Simulation summary

With MS2, we obtain for Cd2Mg2S2SeTe [Pm] (remark: doubtful: it includes the strain energy of another functional's geometry) an energy of mixing from MgCdSSe and MgCdSTe in the Pmc21 structure of 8.344 meV/atom.